Computed values

La4Pt3Cu (Pmm2) was studied in DFT-r2SCAN, where its D(E) averaged from about 0.4 eV below to about 0.4 eV above E_F equals 0.777 states/eV per atom.
Within DFT-PBEsol, Zn2PCl (I-42d) is found to have a density of 3.837 g/cm³, an average nearest-neighbor distance ⟨d_NN⟩ of 2.338 Å, a cell length a of 5.477 Å, a lattice constant c of 11.38 Å and a mean separation ⟨d⟩ between chlorine and its 4 closest neighbors of 2.561 Å.
Pd7AlGe2(100) (I4/mmm) (d_slab = 8.0 Å) was studied in DFT-HSE06, where its electron work function equals 4.68 eV.
Within DFT (LDA), KMgCuSe2 (P2/c) is found to have a computed energy gap of 2.00 eV.
Te substituting for S in LaYPS (R3m) (1 in 7) was studied in DFT-r2SCAN, where its cell length a equals 4.114 Å, its lattice constant c equals 20.39 Å, its avg. dopant–NN distance (6 neighbors) equals 3.083 Å and its relative change in mean atomic volume equals 2.419 %.
In the lab, undoped CuInS2 (tetragonal, I-42d) shows a band gap of 1.5 eV (direct). A Te dopant on an In site in CuAu-type CuInS2 (substituted fraction x = 1/8) was studied in HISS, where its computed largest eigenvalue gap in the neighborhood of the Fermi level equals 1.176 eV, its computed occupied-unoccupied gap equals 1.176 eV, its net spin magnetization integrated over the cell equals 1 Bohr magnetons and its largest local spin magnetic moment μ_spin equals 0.277 Bohr magnetons.
Within DFT-r2SCAN, WTe2 (P-6m2) (remark: doubtful) is found to have a hole conductivity effective mass (directional harmonic mean) of 0.588 m0.
Within DFT-r2SCAN, a P dopant on a N site in CaNiN (P42/mmc) (substituted fraction x = 1/8) is found to have a lattice constant c of 7.125 Å, an avg. dopant–NN distance (2 neighbors) of 1.973 Å and a relative change in mean atomic volume of 6.056 %.
A Sr dopant on a Nb site in C15 NbCr2 (substituted fraction x = 1/8) was studied in DFT (LDA), where its D(E) averaged from about 0.4 eV below to about 0.4 eV above E_F equals 1.103 states/eV per atom.
Within DFT-r2SCAN, a neutral P vacancy defect (8-fold site) in PaP2 (P4/nmm) (periodic cell with 24 atoms) is found to have an average nearest-neighbor outward relaxation at the defect site of 0.015 Å and a maximum host-atom displacement of 0.061 Å.
InAlCl6 (C2) was studied in MACE-MPA-0+D3(BJ) (machine-learned potential), where its enthalpy of formation equals -1.54 eV per atom.
Within DFT-r2SCAN, Cd5STe4(11-20) (R3m) (d_slab = 6.8 Å) is found to have a surface energy γ of 0.28 J/m^2.